[a mean-field microkinetic model on r²SCAN+rVV10//rev-vdW-DF2 (worse than guessing on published processes)] thermal atomic layer deposition of Ru on Ru(0001) from Ru(tmm)(CO)3 and NH3, with the metal precursor dosed first, doses: 10 Pa for 2 s then 100 Pa for 10 s, with 5 s purges, tmm: trimethylenemethane (remark: this model missed its lab check; the model has no sink for the precursor's carbon, so any that stays limits growth; no growth of Ru, with solid C favoured; that may be false, as this functional puts deposition too far uphill; not yet steady): net Ru gain per ALD cycle at a substrate temperature of 100 °C = 0.00 atoms/nm², net Ru gain per ALD cycle at a substrate temperature of 300 °C = 0.0093 atoms/nm²
[ωB97M-V//r²SCAN+rVV10] amorphous SiO2 with 4.1 OH per nm², reaction O-H* + MoO2Cl2 → O-MoO2Cl* + HCl at a full inhibitor layer of 1,3-diisopropylimidazol-2-ylidene (bound by IiPr + H* → C9H17N2*; 0.7 per nm²), 1.45 nm² cell (remark: not checked against measurements; one patch of a glass that a learned potential made; the slab has a lower form): ΔE_rxn (separated reactants → separated products) = -0.90 eV